Formula; Space group; System; Method; Remark; Result
YIn₅O₉; Cm; -; r2SCAN meta-GGA; -; "direction-averaged optical dielectric constant 4.613; directionally averaged long-wavelength refractive index 2.148"
CsKRbIrH₆; F4̄3m; -; r2SCAN+D3(BJ)-ATM; -; "direction-averaged optical dielectric constant 3.304; directionally averaged long-wavelength refractive index 1.818; n_e − n_o 0.000"
YAgSn2S4; P2/m; +2% uniaxial strain along [001]; DFT (PBEsol); doubtful; "direction-averaged optical dielectric constant 13.83; directionally averaged long-wavelength refractive index 3.719"
Rb₂TeF₄Br₂; I4/mmm; -; PBEsol+D3(BJ); -; "direction-averaged optical dielectric constant 2.986; directionally averaged long-wavelength refractive index 1.728; n_e − n_o 0.525"
PbCdSe2; R3m; -; DFT (PBEsol); doubtful; "direction-averaged optical dielectric constant 8.323; directionally averaged long-wavelength refractive index 2.885"
SbAsN₆; R3; +1% uniaxial strain parallel to [112̄0]; DFT (PBEsol); doubtful; "direction-averaged optical dielectric constant 10.68; directionally averaged long-wavelength refractive index 3.268"
AgLiIn₂Se₄; I4̄; -; r2SCAN meta-GGA; doubtful; "direction-averaged optical dielectric constant 6.403; directionally averaged long-wavelength refractive index 2.530"
NaH₂N; Pmmn; -; r2SCAN meta-GGA; -; "direction-averaged optical dielectric constant 2.691; directionally averaged long-wavelength refractive index 1.640"